InGaZnO4 (space group P2/m), Al on Ga's site next to interstitial F, Ga and Zn ordered in rows, charge +2, spin 3/2, about C1 symmetry, nucleus: Zn with 4 O at 1.94 to 2.00 Å, 4.23 Å from the atom with the most spin
functional: DD-PBE0 on HSE06 geometries
remark: the isotropic part lacks core polarization
a_iso(⁶⁷Zn): -7.67 MHz
axial component (A∥ − A_iso)/2 of the ⁶⁷Zn hyperfine tensor: 0.42 MHz

zinc oxide (ZnO), F at the O position paired with a Zn vacancy defect, charge +1, spin 1, about Cs symmetry, nucleus: Zn with 4 O at 1.94 to 2.01 Å, 2.01 Å from the atom with the most spin, mean of 2 alike, the lower in isotropic coupling's size of 2 such
functional: PBEsol on HSE06 geometries
remark: the isotropic part lacks core polarization
a_iso(⁶⁷Zn): -7.27 MHz
axial component (A∥ − A_iso)/2 of the ⁶⁷Zn hyperfine tensor: 1.07 MHz